Simulation summary

- AlCs2H5 (space group P4/mmm): PET-OMAD-S (machine-learned potential) atomic volume 18.9 A^3/atom
- Cu2Mg3Pt (space group P4/mmm): PBEsol atomic volume 15.2 A^3/atom
- Ru2Si (space group Fm-3m), under 4 GPa: MS1 atomic volume 14.3 A^3/atom
- GaRu2V (space group Fm-3m): PBEsol atomic volume 13.2 A^3/atom
- AsAuO4Pb (space group P-1): BLYP atomic volume 19.0 A^3/atom
- PdSb3Zr2 (space group P-4m2), -1.5% (001) biaxial strain: r2SCAN atomic volume 22.2 A^3/atom
- Cl2Cs2I2Mg (space group I4/mmm), -1.5% uniaxial strain parallel to [100]: HISS atomic volume 37.0 A^3/atom
- IrNi5 (space group Cmmm), -0.75% (010) biaxial strain: SevenNet-l3i5 (machine-learned potential) atomic volume 11.3 A^3/atom